| Compound | Symmetry | Method | Shear modulus [GPa] | Young's modulus [GPa] |
|---|---|---|---|---|
| TiCrSn4 | No. 22 | r2SCAN | 34 | 87 |
| KLi2(OH)3 | P21/m | r²SCAN+rVV10 | 21 | 54 |